Calculated properties

## C11H11NO5Zn in P-1, No. 2
r²SCAN with spin–orbit coupling results
magnitude of the valence-band spin splitting: 0.00 meV
linear-in-k valence-band spin-splitting parameter: 0.00 eV Å
conduction-band spin splitting Δc: 0.00 meV
conduction-band spin-splitting constant α: 0.00 eV Å

## scandium oxysulphide in P63/mmc, No. 194
r2SCAN results
mean Sc Bader volume: 8.9 Å³
mean O Bader volume: 12.9 Å³
mean S Bader volume: 23.9 Å³